DFT results

compound	space group	method	formation energy [eV per atom]
tetragonal Tl$_{2}$BiGaTe$_{4}$	No. 121	r2SCAN+rVV10	-0.3
WGe2	I4/mmm	r2SCAN meta-GGA	0.1
Ba7Sr	Im-3m	r2SCAN meta-GGA	0.0
monoclinic Rb$_{2}$MoSe$_{4}$	No. 11	r2SCAN+rVV10	-1.0
hexagonal Hf$_{3}$V$_{2}$Si$_{3}$C	No. 193	r2SCAN+rVV10	-0.9
orthorhombic BaH$_{2}$SeI$_{2}$	No. 62	r2SCAN meta-GGA	-1.1
monoclinic CsAgZnTe$_{2}$	No. 14	r2SCAN+rVV10	-0.7
cubic Na$_{2}$Cd$_{11}$	No. 200	r2SCAN meta-GGA	-0.1